DFT results

N_O-H complex near the a-HfO₂/a-InGaZn₄O₇ interface (0.5 Å deep in a-InGaZn₄O₇, measured from interface 1) was studied in r2SCAN (remark: one site in one model; the passivant doesn't stay bonded at the defect; its depth differs with its charge; this method missed its lab check), where its O-H bond length (charge state +4) equals 0.987 Å, its harmonic O-H stretch wavenumber (charge state +4) equals 3371 cm-1, its anharmonic O-H stretch wavenumber (charge state +4) equals 3107 cm-1, its harmonic O-D stretch wavenumber (charge state +4) equals 2454 cm-1 and its anharmonic O-D stretch wavenumber (charge state +4) equals 2316 cm-1. Within r2SCAN, Al on Zn's site with added H near the interface of amorphous Al2O3 on amorphous InGaZn4O7 (6.7 Å into the amorphous InGaZn4O7 from interface 1) (remark: one site in one model; this method missed its lab check) is found to have a O-H bond length (charge state +2) of 0.992 Å, a harmonic O-H stretch wavenumber (charge state +2) of 3171 cm-1, an anharmonic O-H stretch wavenumber (charge state +2) of 2803 cm-1, a harmonic O-D stretch wavenumber (charge state +2) of 2308 cm-1 and an anharmonic O-D stretch wavenumber (charge state +2) of 2118 cm-1. Within r2SCAN, the Cu-for-In substitution with H introduced near the bixbyite In₂O₃(001)/amorphous Al₂O₃ heterointerface (depth into In₂O₃ (bixbyite) from interface 1: 3.7 Å) (remark: one site in one model; this method missed its lab check) is found to have a O-H bond length (charge state 0) of 0.990 Å, a harmonic O-H stretch wavenumber (charge state 0) of 3219 cm-1, an anharmonic O-H stretch wavenumber (charge state 0) of 2854 cm-1, a harmonic O-D stretch wavenumber (charge state 0) of 2343 cm-1 and an anharmonic O-D stretch wavenumber (charge state 0) of 2155 cm-1. an O vacancy with added 2 H near the interface of amorphous SiO₂ on amorphous InGaZnO₄ (model 2) (6.6 Å deep in a-InGaZnO₄, measured from interface 1) was studied in r2SCAN (remark: one site in one model; the passivant doesn't stay bonded at the defect; this method missed its lab check), where its O-H bond length (charge state +4) equals 1.007 Å, its harmonic O-H stretch wavenumber (charge state +4) equals 2868 cm-1, its anharmonic O-H stretch wavenumber (charge state +4) equals 2364 cm-1, its harmonic O-D stretch wavenumber (charge state +4) equals 2088 cm-1 and its anharmonic O-D stretch wavenumber (charge state +4) equals 1832 cm-1. an O vacancy with added 2 H near the interface of amorphous HfO2 on amorphous InGa3Zn2O8 (5.8 Å into the amorphous HfO2 from interface 1) was studied in r2SCAN (remark: one site in one model; the passivant doesn't stay bonded at the defect; this method missed its lab check), where its O-H bond length (charge state +4) equals 0.972 Å, its harmonic O-H stretch wavenumber (charge state +4) equals 3655 cm-1, its anharmonic O-H stretch wavenumber (charge state +4) equals 3476 cm-1, its harmonic O-D stretch wavenumber (charge state +4) equals 2661 cm-1 and its anharmonic O-D stretch wavenumber (charge state +4) equals 2565 cm-1. defect complex V_O + 2 H near the heterointerface of an amorphous HfO₂ film on amorphous In₂O₃ (1.3 Å deep in a-In₂O₃, measured from interface 1) was studied in r2SCAN (remark: one site in one model; the passivant doesn't stay bonded at the defect; this method missed its lab check), where its O-H bond length (charge state +4) equals 1.008 Å, its harmonic O-H stretch wavenumber (charge state +4) equals 2794 cm-1, its anharmonic O-H stretch wavenumber (charge state +4) equals 2307 cm-1, its harmonic O-D stretch wavenumber (charge state +4) equals 2034 cm-1 and its anharmonic O-D stretch wavenumber (charge state +4) equals 1775 cm-1. Within r2SCAN, an O vacancy with added 2 H near the interface of amorphous Al2O3 on amorphous InGaZnO4 (6.6 Å into the amorphous InGaZnO4 from interface 2) (remark: one site in one model; the passivant doesn't stay bonded at the defect; this method missed its lab check) is found to have a O-H bond length (charge state +4) of 0.985 Å, a harmonic O-H stretch wavenumber (charge state +4) of 3302 cm-1, an anharmonic O-H stretch wavenumber (charge state +4) of 2991 cm-1, a harmonic O-D stretch wavenumber (charge state +4) of 2404 cm-1 and an anharmonic O-D stretch wavenumber (charge state +4) of 2241 cm-1. Within r2SCAN+rVV10, an O dangling bond (backed by two Hf) with added H near the interface of amorphous HfO2 on monolayer WSe2 (1.4 Å into the amorphous HfO2 from interface 2) (remark: one site in one model; this method missed its lab check) is found to have a O-H bond length (charge state 0) of 0.976 Å, a harmonic O-H stretch wavenumber (charge state 0) of 3558 cm-1, an anharmonic O-H stretch wavenumber (charge state 0) of 3339 cm-1, a harmonic O-D stretch wavenumber (charge state 0) of 2590 cm-1 and an anharmonic O-D stretch wavenumber (charge state 0) of 2474 cm-1.